{"formula": "gaseous MoBr3", "case": "name: molybdenum tribromide", "xc": "ωB97M-V without VV10//ωB97X-D3(BJ)", "remark": "not checked against measurements", "static isotropic electronic polarizability α_iso [Å^3]": 16.1}
{"formula": "gaseous SiF2ClI", "case": "name: chlorodifluoroiodosilane", "xc": "ωB97M-V without VV10//ωB97X-D3(BJ)", "remark": "not checked against measurements", "static isotropic electronic polarizability α_iso [Å^3]": 10.3}
{"formula": "gaseous RuH2Cl2", "case": "name: dichlorodihydridoruthenium", "xc": "ωB97M-V without VV10//ωB97X-D3(BJ)", "remark": "not checked against measurements", "static isotropic electronic polarizability α_iso [Å^3]": 10.6}
{"formula": "gaseous NF", "case": "name: nitrogen monofluoride", "xc": "ωB97M-V without VV10//ωB97X-D3(BJ)", "remark": "not checked against measurements", "static isotropic electronic polarizability α_iso [Å^3]": 1.63}
{"formula": "gaseous NbF2Cl2", "case": "name: dichlorodifluoroniobium", "xc": "ωB97M-V without VV10//ωB97X-D3(BJ)", "remark": "not checked against measurements", "static isotropic electronic polarizability α_iso [Å^3]": 10.1}
{"formula": "gaseous GeHFCl2", "case": "name: dichlorofluorogermane", "xc": "ωB97M-V without VV10//ωB97X-D3(BJ)", "remark": "not checked against measurements", "static isotropic electronic polarizability α_iso [Å^3]": 8.47}
{"formula": "gaseous WO2H(OiPr)", "case": "name: hydrido(isopropoxo)dioxotungsten", "xc": "ωB97M-V without VV10//ωB97X-D3(BJ)", "remark": "not checked against measurements", "static isotropic electronic polarizability α_iso [Å^3]": 12.8}
{"formula": "gaseous Ir(O2CH)", "case": "name: (formato)iridium", "xc": "ωB97M-V without VV10//ωB97X-D3(BJ)", "remark": "not checked against measurements; a ground state's spin is unsure", "static isotropic electronic polarizability α_iso [Å^3]": 8.35}
{"formula": "gaseous GeBr3", "case": "name: tribromogermyl radical", "xc": "ωB97M-V without VV10//ωB97X-D3(BJ)", "remark": "not checked against measurements", "static isotropic electronic polarizability α_iso [Å^3]": 15.0}
{"formula": "gaseous BH(NH2)", "case": "name: amidohydridoboron", "xc": "ωB97M-V without VV10//ωB97X-D3(BJ)", "remark": "not checked against measurements", "static isotropic electronic polarizability α_iso [Å^3]": 4.46}
{"formula": "gaseous AlF2I", "case": "name: difluoroiodoaluminium", "xc": "ωB97M-V without VV10//ωB97X-D3(BJ)", "remark": "not checked against measurements", "static isotropic electronic polarizability α_iso [Å^3]": 8.16}
{"formula": "gaseous GeMe(SiH3)", "case": "name: methyl(silyl)germanium", "xc": "ωB97M-V without VV10//ωB97X-D3(BJ)", "remark": "not checked against measurements", "static isotropic electronic polarizability α_iso [Å^3]": 12.3}
{"formula": "gaseous CoCp(CNMe)", "case": "name: (cyclopentadienyl)(methyl isocyanide)cobalt", "xc": "ωB97M-V without VV10//ωB97X-D3(BJ)", "remark": "not checked against measurements", "static isotropic electronic polarizability α_iso [Å^3]": 18.1}
{"formula": "gaseous Cu(acac)(NH3)", "case": "name: (acetylacetonato)(ammine)copper", "xc": "ωB97M-V without VV10//ωB97X-D3(BJ)", "remark": "not checked against measurements", "static isotropic electronic polarizability α_iso [Å^3]": 16.0}
{"formula": "gaseous SiF4(NH3)", "case": "name: amminetetrafluorosilicon", "xc": "ωB97M-V without VV10//ωB97X-D3(BJ)", "remark": "not checked against measurements", "static isotropic electronic polarizability α_iso [Å^3]": 5.26}
{"formula": "gaseous HfCl4(thf)", "case": "name: tetrachloro(tetrahydrofuran)hafnium", "xc": "ωB97M-V without VV10//ωB97X-D3(BJ)", "remark": "not checked against measurements", "static isotropic electronic polarizability α_iso [Å^3]": 21.4}